DFT results

amorphous InGaZnO4, Zn atom (bonded to 4 O; 3.66 Å from the defect) (the higher in coupling of 2 such) at interstitial H (charge -1; as H on metal; nearest metals Ga at 1.6 Å, Ga at 2.1 Å, Zn at 3.3 Å, In at 3.3 Å and Ga at 3.3 Å); HSE06 on r2SCAN geometries (remark: such values missed their lab check; a learned potential made the glass; usually not the lowest form at this charge); quadrupole coupling C_Q of ⁶⁷Zn 26.1 MHz